formula & space group & case & theory & theoretical band gap [eV] \\
\hline
Ga6AlN3As4 & R3m & on the lattice of In6AlN3As4 & GGA-PBEsol & 0.00 \\
monoclinic Ga$_3$SbSe$_4$Te$_2$ & Cm, #8 & uniaxial strain ∥ [100]: +1.6%, transverse dimensions constant & LDA & 0.58 \\